Simulation summary

Formula; Symmetry; System; Functional; Remark; Result
CH3CH(CH2)NC(CH3)NCH(CH3)CH3/θ-CuAl2(001) (Al-terminated); -; -; rev-vdW-DF2; -; "d_min(C–Al), adsorbate C to surface Al 2.04 Å; d_min(N–Al), adsorbate N to surface Al 1.94 Å; maximum C-C bond length within the adsorbate 1.54 Å; longest C–N bond in the adsorbed species 1.50 Å"
SiHBrI⁻ formation by electron attachment to gas-phase SiHBr2I with loss of a neutral bromine atom; -; -; r2SCAN-D4//ωB97X-D3(BJ); not checked against measurements; thermochemical threshold at 0 K 1.24 eV
gaseous MoO2; -; -; ωB97M-V//ωB97X-D3(BJ); -; 2S + 1 of the lowest-energy spin state 3
bare α-quartz SiO2(0001), closed by siloxane bridges; -; reaction HfCl4 → HfCl3* + Cl* (dissociative adsorption), slab model with a 1.44 nm² lateral cell; HSE06-D3(BJ)//r2SCAN+rVV10; "not checked against measurements; may be largely strain"; reaction energy from separated reactants to product 2.89 eV
WCoP; Pnma; r2SCAN structure, axes b < a < c; r2SCAN; -; "areal ballistic conductance for transport normal to the (001) plane 0.347 ×10¹⁵ S/m²; areal ballistic conductance for transport normal to the (100) plane 0.210 ×10¹⁵ S/m²; areal ballistic conductance for transport normal to the (010) plane 0.448 ×10¹⁵ S/m²; areal ballistic conductance for transport normal to the (110) plane 0.390 ×10¹⁵ S/m²; areal ballistic conductance for transport normal to the (101) plane 0.297 ×10¹⁵ S/m²; areal ballistic conductance for transport normal to the (011) plane 0.422 ×10¹⁵ S/m²"
silver (Ag); Fm-3m; freestanding 4.03 nm thick membrane with (111) surface orientation, made, 17 monolayers, 300 K, transport along [1-21]; PBEsol + non-self-consistent spin-orbit coupling on rescaled r2SCAN geometries; not checked against measurements; "ballistic Landauer conductance per unit width at μ − E_F = -0.2 eV 42.5 G₀/nm; ballistic Landauer conductance per unit width at μ − E_F = -0.1 eV 43.3 G₀/nm; ballistic Landauer conductance per unit width at μ − E_F = +0.1 eV 43.9 G₀/nm; ballistic Landauer conductance per unit width at μ − E_F = +0.2 eV 44.0 G₀/nm"
the gas-phase dissociative electron attachment e⁻ + BCl3(SMe2) → BCl3⁻ + Me2S; -; -; ωB97M-V//ωB97X-D3(BJ); not checked against measurements; thermochemical threshold at 0 K 0.24 eV
β-Si3N4(0001) surface terminated with 6.0 Si-H and 6.0 NH groups per nm²; -; (dimethylamino)trimethylsilane adsorbed, 1.50 nm² of surface per supercell; transition-state theory on r2SCAN+rVV10; not checked against measurements; log10[k_des,mol (s⁻¹)] at 150 °C 12.2
2H-WSe2; P63/mmc; Co on W's site; r2SCAN+rVV10 with HSE06 band edges; this method missed its lab check; "highest stable charge state 1 e; lowest stable defect charge state -2 e"
monoclinic hafnium oxide; P2_1/c; nitrogen incorporated on the oxygen sublattice, threefold-coordinated O site, -1 charge state, free-carrier scattering neglected, defect concentration 1×10²⁰ cm⁻³; HSE06 (partly with r2SCAN force constants) + T-matrix and Boltzmann transport; "the same calculation in r2SCAN missed its lab check on dopants that give free carriers; the defect's scattering is probably a little low; the host's anharmonic force constants fit less well than usual"; "mean inverse phonon lifetime at 1.5 THz from defect-induced force-constant changes alone 0.20 ns⁻¹; mean inverse phonon lifetime at 2 THz from defect-induced force-constant changes alone 0.86 ns⁻¹; mean inverse phonon lifetime at 3 THz from defect-induced force-constant changes alone 12 ns⁻¹; mean inverse phonon lifetime at 4 THz from defect-induced force-constant changes alone 15 ns⁻¹; mean inverse phonon lifetime at 6 THz from defect-induced force-constant changes alone 15 ns⁻¹; mean inverse phonon lifetime at 8 THz from defect-induced force-constant changes alone 22 ns⁻¹"
gas-phase ion-pair formation e⁻ + SiH2(OMe)2 → SiH2(OMe)⁺ + OCH3⁻ + e⁻; -; -; CCSD(T)//ωB97X-D3(BJ); not checked against measurements; thermochemical threshold at 0 K 10.54 eV
the gas-phase abstraction TiCl4 + CH3 → TiCl3 + CH3Cl; -; -; transition-state theory with Eckart tunneling on PW6B95-D3(BJ)//ωB97X-D3(BJ); not checked against measurements; "common logarithm of the high-pressure limiting rate coefficient in cm³ molecule⁻¹ s⁻¹ at 100 °C -15.5; common logarithm of the high-pressure limiting rate coefficient in cm³ molecule⁻¹ s⁻¹ at 200 °C -14.6; common logarithm of the high-pressure limiting rate coefficient in cm³ molecule⁻¹ s⁻¹ at 300 °C -14.0; common logarithm of the high-pressure limiting rate coefficient in cm³ molecule⁻¹ s⁻¹ at 400 °C -13.6"
the gas-phase dissociation IrMeF2⁻ → IrMeF⁻ (rearranged) + F; -; -; ωB97M-V//ωB97X-D3(BJ); "not checked against measurements; unsure, as CCSD(T) disagrees; a ground state's spin is unsure"; E_diss at 0 K 4.70 eV
Mo(CH3NCH2)(N(CH3)2) on the (110) surface of molybdenum; -; -; rev-vdW-DF2; -; "shortest Mo(adsorbate)–Mo(surface) bond length 2.40 Å; d_min(C–Mo), adsorbate C to surface Mo 2.37 Å; d_min(H–Mo), adsorbate H to surface Mo 2.12 Å; d_min(N–Mo), adsorbate N to surface Mo 2.14 Å; d(C–H) in the adsorbate 1.14 Å; longest Mo–N bond in the adsorbed species 2.15 Å"
bare (001) surface of C54-TiSi2; -; "surface Ti atom (bonded to 6 Si, and to O of the adsorbate; level with the adsorbate-free surface's top heavy atom) beside adsorbed atomic O, coverage = 0.64/nm2"; RPBE ΔSCF on r2SCAN+rVV10 geometries; "its lab check passed, but had no case like this; the thin slab distorts; the surface is metastable, as it has a lower form; its calibration, in a metal, may not carry over"; BE(Ti 2p3/2) relative to the Fermi edge with single-line experimental calibration 454.11 eV
surface-hydroxylated m-ZrO2(-111) (4.5 OH_br/nm²); -; "surface O atom (bonded to H and 2 Zr; donating an H bond to O; 0.3 Å below the adsorbate-free surface's top heavy atom) beside intact adsorbed HCOOH, coverage = 0.75/nm2"; r2SCAN+rVV10; "at best metastable, as a reacted form is lower; a bond of the surface opens"; "O-H bond distance 0.97 Å; shortest O–Zr bond 2.18 Å; maximum bond distance r_max(O–Zr) 2.36 Å; H···O distance as donor D in D–H···O 1.92 Å"